First-principles data

non-crystalline SiO<sub>2</sub> with 4.1 surface OH groups per square nanometer, tricarbonyl(1,3-cyclohexadiene)ruthenium adsorbed on a full inhibitor layer of (dimethylamino)trimethylsilane (bound by SiMe3(NMe2) + H* → SiC3H9* + C2H7N; 2.8 per nm²), 1.45 nm² supercell; r2SCAN+rVV10 (remark: not checked against measurements; one patch of a glass that a learned potential made; the slab has a lower form); molecular adsorption energy (negative if bound): -0.55 eV
reaction Ti(C6H6)2(g) + 3 SiH3Cl(g) → TiSi2(s) + 2 C6H6(g) + SiHCl3(g) + 4 H2(g); CCSD(T) with measured sublimation enthalpies and rev-vdW-DF2's formation energy of the solid; reaction enthalpy at 298 K: -2.21 eV
unsupported 6-cation-layer HfO<sub>2</sub> (101) slab cleaved from the tetragonal P42/nmc phase, orientation given for a 3.6 × 3.6 × 5.2 Å bulk cell, uncapped, neodymium doping in the second cation plane, 2 Nd in place of Hf with 1 oxygen vacancy per 45 Å² cell; one-shot HSE06 on r2SCAN+rVV10 orbitals and geometries (remark: not checked against measurements; the doped film is only metastable; the k-mesh can miss a band edge; 4f levels left out); ionisation energy (face near the dopants): 6.55 eV; ionisation energy (far face): 7.90 eV; electron affinity (face near the dopants): 1.74 eV; electron affinity (far face): 3.09 eV; calculated band gap (counting any surface states): 4.82 eV
amorphous InGaZnO_x (In/Ga/Zn molar ratio 2/1/1), Ga atom (bonded to 4 O; 3.32 Å from the defect) at interstitial H (charge -1; as H on metal; nearest metals In at 1.9 Å, In at 2.0 Å, Ga at 3.2 Å, Ga at 3.3 Å and In at 3.3 Å); LAK on r2SCAN geometries (remark: such values missed their lab check; a learned potential made the glass; usually not the lowest form at this charge); quadrupole coupling C_Q of ⁷¹Ga: -8.2 MHz